{"compound": "NiGaAlO4", "space_group": "Imma, #74", "method": "r²SCAN", "formation energy from the elements [eV atom⁻¹]": -2.3}
{"compound": "CuMg2BS4", "space_group": "I-4", "method": "r²SCAN", "crystal density [g/cm³]": 2.90, "energy relative to competing phases [meV/atom]": 71, "E_coh per atom [eV atom⁻¹]": 4.14}